Calculated properties

compound	symmetry	system	method	filled surface-state position with respect to the VB maximum [eV]	mean in-plane tensile surface stress [N/m]
NiWO4	P2/c	(110) surface, ending in O over O	r2SCAN+U	0.23	1.9